Calculated properties

Formula  Symmetry  Case  measured  Theory  Result
Al₅Fe  No. 189  -  -  SevenNet-0 (machine-learned potential)  lowest zone-centre optic mode frequency (negative when imaginary) 143.8 1/cm
C₂H₄FNS  No. 2  at 1 GPa  -  LDA  volume 9.3 Å³/atom
BiAg₄Au₅  No. 156  -  -  HSE06  computed electronic band gap 0.00 eV
Cr₄SbP₇  No. 1  -  -  PBEsol+DMFT  computed electronic band gap 0.00 eV
AlInN₂  No. 156  -  Al0.5In0.5N (alloy, wurtzite, P63mc): optical gap = 2.56 eV (film, sputtered on sapphire, degenerate n-type 10^20-10^21 cm-3, Burstein-Moss shifted)  DSH  computed lowest direct bandgap 2.413 eV
VSe₂  No. 160  at 0.5 GPa  -  LDA  net spin moment 0.18 μB/atom
Sc₃PTe₂  No. 15  -  -  MACE-MPA-0 (machine-learned potential)  modulus of rigidity (Hill average) 40.84 GPa; Hill Young's modulus EH 101.7 GPa; Poisson's ratio (Voigt–Reuss–Hill average) 0.245; longitudinal sound velocity vl (polycrystalline) 4.918 km/s; polycrystalline transverse sound velocity 2.859 km/s; elastic Debye temperature θD 330.5 K
Cr₂Nb₃  No. 123  -  -  mBEEF  E_form 0.15 eV/atom